Computed values

PdCo2Ti2 in P4/mbm by r²SCAN → C11 260 GPa, C12 146 GPa, C13 113 GPa, C33 240 GPa, C44 73.5 GPa, C66 86.1 GPa
C8H4N8 in P2_1 by r2SCAN+rVV10 → C46 -3.2 GPa
CuIr3La4 in Pmm2 by r²SCAN → C11 117 GPa, C12 72.8 GPa, C13 58.9 GPa, C22 102 GPa, C23 76.8 GPa, C33 99.5 GPa
CuPt3La4 in Pmm2 by r²SCAN → C44 28.3 GPa, C55 11.8 GPa, C66 23.4 GPa
Ir2GeAs in Pmc2_1 by r²SCAN → C44 83.0 GPa, C55 56.2 GPa, C66 84.0 GPa
Na3HoCl6 in P21/c by r2SCAN+rVV10 → C11 35.4 GPa, C12 19.8 GPa, C13 14.5 GPa, C22 53.8 GPa, C23 16.4 GPa, C33 42.0 GPa
MgYLa2 in I4/mmm by r²SCAN → C11 56.7 GPa, C12 10.5 GPa, C13 25.3 GPa, C33 41.9 GPa, C44 34.5 GPa, C66 21.9 GPa
GaVRh2 in I4/mmm by r²SCAN → C11 298 GPa, C12 191 GPa, C13 188 GPa, C33 327 GPa, C44 102 GPa, C66 156 GPa
In3CuY2 in P3m1 by r²SCAN → C11 134 GPa, C12 55.9 GPa, C13 36.8 GPa, C33 105 GPa, C44 57.1 GPa, C14 7.0 GPa
FeSr2O3 in Immm by r2SCAN+U → C44 85.9 GPa, C55 44.5 GPa, C66 48.8 GPa
Ti6C5O in C2/m by r²SCAN → C11 517 GPa, C12 126 GPa, C13 126 GPa, C22 528 GPa, C23 126 GPa, C33 525 GPa
PdRhV in Cmcm by r²SCAN → C11 345 GPa, C12 170 GPa, C13 148 GPa, C22 331 GPa, C23 148 GPa, C33 357 GPa
Ca5VN5 in Pbcm by r²SCAN → C11 193 GPa, C12 49.8 GPa, C13 67.1 GPa, C22 194 GPa, C23 58.4 GPa, C33 171 GPa
SrNi2TeO6 in R3 by r2SCAN+U → C15 -13.6 GPa
FeAs4F18 in P2_1/c by r2SCAN+U+rVV10 → C46 0.4 GPa
Re2LaSi2 in Imma by r²SCAN → C44 113 GPa, C55 96.2 GPa, C66 124 GPa
RbCrCl3 in P-1 by r2SCAN+U+rVV10 → C11 39.3 GPa, C12 9.8 GPa, C13 9.3 GPa, C22 39.6 GPa, C23 13.2 GPa, C33 38.2 GPa
PrLuSe3 in Cmcm by r2SCAN+rVV10 → C11 140 GPa, C12 43.3 GPa, C13 42.9 GPa, C22 102 GPa, C23 56.1 GPa, C33 129 GPa
V3MgO6 in P1 by r2SCAN+U → C45 -8.4 GPa, C46 8.0 GPa, C56 8.5 GPa
C10H11BrN4 in P-1 by r2SCAN+rVV10 → C44 9.1 GPa, C55 4.5 GPa, C66 5.0 GPa, C14 0.2 GPa, C15 -1.7 GPa, C16 -1.4 GPa
SnMn2Zr2 in Cmmm by r²SCAN → C11 108 GPa, C12 58.9 GPa, C13 77.3 GPa, C22 177 GPa, C23 68.7 GPa, C33 145 GPa
Au2Pd3Ti2 in C2/m by r²SCAN → C44 70.3 GPa, C55 46.6 GPa, C66 83.9 GPa, C15 -15.4 GPa, C25 11.6 GPa, C35 20.5 GPa
CoFeF6 in P-1 by r2SCAN+U → C11 57.3 GPa, C12 -14.4 GPa, C13 26.4 GPa, C22 60.6 GPa, C23 27.9 GPa, C33 114 GPa
MoWCrO6 in P-31c by r2SCAN+U → C11 365 GPa, C12 152 GPa, C13 143 GPa, C33 225 GPa, C44 123 GPa, C15 17.4 GPa